Simulation summary

Task: estimate the PET-OMat-S (machine-learned potential) result for GeSiO4 in C2 (at 6 GPa).
Answer: V/N 13.5 A^3/atom

Q: What does GGA-PBE give for smithsonite (ZnCO₃)?
A: The theoretical Eg^dir is 4.488 eV.

Task: estimate the PET-OMat-S (machine-learned potential) result for a free-standing 2D crystal of GaSe (gallium selenide).
Answer: lowest zone-center optical phonon frequency (negative if imaginary) 53.90 1/cm

Q: What does DFT-LDA give for Sc₂InAlN₄ (scandium indium aluminum nitride) in Pmmm (at 20 GPa)?
A: The electron effective mass is 0.22 mₑ.